At the r2SCAN+rVV10 level, monoclinic Zr4GeTe5 (C2/m) shows a formation energy of -0.98 eV per atom.
According to r2SCAN+rVV10, triclinic Hg24Cd7RuSe32 (P1) has a net spin moment of 0.00 μ_B/atom.
At the r2SCAN meta-GGA level, tetragonal Co8Pd (I4/mmm) shows a maximum local magnetic moment of 2.00 μB, a magnetisation μ0M of 1.75 T, a magnitude of the spin polarization at the Fermi level of 58 % and an energetic preference for ferromagnetism over the lowest-lying alternative ordering of 222 meV per magnetic atom.
According to r2SCAN+U, monoclinic CaLaMnFeO6 (Pc) has a mean atomic volume of 11.3 Å³/atom.